Simulation summary

Calculations on the band of the Si-O stretch of OH bonded to Si (mixed with the motion of the slab's own bonds; the 3rd highest in wavenumber of 3 such; one mode per cell) at the reacting site after the step O-H* + HfCl4 → O-HfCl3* + HCl on SiO2 (amorphous, surface OH: 4.1 nm⁻²) (cell area 1.5 nm²) with rev-vdW-DF2 (remark: such values missed their lab check in r2SCAN+rVV10; one small patch, and a learned potential made the glass; the product may have lower forms) yield a vibrational frequency in the harmonic approximation of 916 1/cm.